DFT results

We ran HSE06 on A15 V3Ge (Pm-3n) (-1% uniaxial strain along [001]) and found that its softest optical mode frequency at q = 0 (negative if unstable) is 107.6 cm^-1.

When the Y-Au-Li compound Y$_{4}$Au$_{3}$Li (#123) is calculated with PET-OMat-S (machine-learned potential), the softest optical mode frequency at q = 0 (negative if unstable) is 34.80 cm^-1.

When Pb$_{3}$Sn$_{2}$HgTe$_{6}$ (lead tin mercury telluride) (#12) is calculated with PBEsol, the softest optical mode frequency at q = 0 (negative if unstable) is 19.50 cm^-1.

When Al$_{3}$N$_{2}$P (#156) (+1.5% shear strain between [0001] and [11-20]) is calculated with SevenNet-0 (machine-learned potential), the softest optical mode frequency at q = 0 (negative if unstable) is 60.10 cm^-1.

We ran PBEsol on HgZnSn$_{2}$P$_{4}$ (mercury zinc tin phosphide) (#82) and found that its softest optical mode frequency at q = 0 (negative if unstable) is 52.74 cm^-1.

When TeO3 (Pnna) is calculated with r2SCAN, the softest optical mode frequency at q = 0 (negative if unstable) is 54.55 cm^-1, the lattice thermal conductivity at room temperature, averaged over x, y and z is 22.62 W/m·K and the orientation-averaged phonon thermal conductivity at room temperature for isotopically pure material is 23.21 W/m·K.

When LiO (lithium oxide) (#136) (-3% biaxial strain in the (001) plane) is calculated with PBEsol, the softest optical mode frequency at q = 0 (negative if unstable) is 85.32 cm^-1.

We ran PBEsol on ScGeNO$_{2}$ (#74) and found that its softest optical mode frequency at q = 0 (negative if unstable) is -229.5 cm^-1.